First-principles data

LAK on r²SCAN geometries predicts that an O atom (bonded to 1 In and 3 Zn; 3.57 Å from the defect) at an O vacancy (charge 0; the missing O was bonded to 1 In and 2 Zn; nearest metals In at 1.7 Å, Zn at 1.7 Å, Zn at 2.6 Å, In at 3.5 Å and In at 3.6 Å) in amorphous indium-zinc oxide (5:1 In:Zn) (remark: such values missed their lab check; a learned potential made the glass) has a C_Q (e²qQ/h) of ¹⁷O of -3.01 MHz.

HISS predicts that O interstitial in an amorphous In-Zn mixed oxide (In:Zn = 1:1 by moles of metal) (site with a peroxide configuration at q = 0, O–Zn = 2.02 Å and O–In = 2.24 Å on one O, O–In = 2.19 and 2.32 Å on the other, EF at the CBM, referenced to ½O2) (remark: a learned potential made the glass; not checked against measurements, and a related check on crystals missed; a single hole may be bound too weakly; one site in one model; includes a lasting rearrangement of the glass) has an E^f (q = -1) of 0.11 eV.

RPBE//rev-vdW-DF2 gives the elementary step BH2OC(CH3)(CHC(CH3)(O))(ads) → acac(ads) + BH2(ads) on the Cu(111) surface (acac: acetylacetonate) (remark: the reactant is unbound in this method, so this means little) an activation energy (Ea) relative to the adsorbed reactant state of 1.01 eV.

rev-vdW-DF2//r²SCAN+rVV10 gives an inhibitor layer of benzaldehyde (bound by benzaldehyde + H* → C7H7O*) on a-Si3N4 with an areal density of 4.3 per nm² for NH2 and 4.3 per nm² for NH (A = 1.16 nm² per cell) (remark: r2SCAN+rVV10 missed its lab check on layers' densities and losses; one patch of a glass that a learned potential made; the slab has a lower form; this layer may not form) a reaction energy per additional molecule on increasing the coverage from 0 to 0.9 nm⁻² of -0.89 eV, a reaction energy per additional molecule on increasing the coverage from 0.9 to 1.7 nm⁻² of -0.78 eV, a reaction energy per additional molecule on increasing the coverage from 1.7 to 2.6 nm⁻² of -0.69 eV, a reaction energy per additional molecule on increasing the coverage from 2.6 to 3.4 nm⁻² of -0.75 eV, a reaction energy per additional molecule on increasing the coverage from 3.4 to 4.3 nm⁻² of -0.70 eV and a reaction energy per additional molecule on increasing the coverage from 4.3 to 5.2 nm⁻² of 1.05 eV.

r²SCAN-D4//ωB97X-D3(BJ) gives the gas-phase dissociative ionization e⁻ + MoO2(NEtMe) → MoO2⁺ + NEtMe + 2 e⁻ (remark: not checked against measurements) a thermochemical reaction threshold ΔE(0 K) of 12.43 eV.

r²SCAN-D4//ωB97X-D3(BJ) predicts that the gas-phase ligand exchange Co(acac)2 + BH3 → CoH(acac) + BH2OC(CH3)(CHC(CH3)(O)) (acac: acetylacetonate) (remark: not checked against measurements) has a reaction enthalpy ΔHr (298 K) of 11.4 kJ/mol.

GGA-PBEsol predicts that Pca2₁ Hf0.5Zr0.5O2 with 6.25% Pb on cation sites, compensated by vacancies on 3.12% of O sites (fully relaxed (zero stress), one Hf15Zr15Pb2O62 SQS realization, single ferroelectric domain, Voigt axes 1 ∥ long lattice vector and 3 ∥ P counted from fluorite) (remark: not checked against measurements) has an elastic stiffness C44 of 80 GPa, an elastic stiffness C55 of 78 GPa and an elastic stiffness C66 of 103 GPa.

r²SCAN predicts that wurtzite Al0.83Sc0.17N with La on 8.33% of the cation sites (stress-free, one quasi-random Al36Sc8La4N48 cell) has a basal-plane static dielectric constant at fixed strain of 10.35 and a low-frequency dielectric constant for E ∥ c, clamped cell of 13.44.